First-principles data

Q: What does r2SCAN give for tetragonal ordered AlP0.6Sb0.4 in I-4m2?
A: The enthalpy of formation is -0.48 eV atom⁻¹.